Computed values

Formula	Space group	Case	Theory	ΔE_sub [eV]
LaPt2Zn	#194	In substitutional on Zn (site 1 of 3), 1 of 6 replaced	PET-MAD-S 1.6 (machine-learned potential)	0.5